substitutional In on an Hf site near the amorphous HfO₂/amorphous InGaZn₄O₇ interface, interface 2, depth 2.0 Å into a-HfO₂, 8 oxygen neighbors / HISS (remark: one site in one model; includes a wider rearrangement of the stack; not converged with the cell's size; the same calculation in HSE06 missed its lab check) / E(0/-1) − EV, with EV of amorphous InGaZn₄O₇ 1.96 eV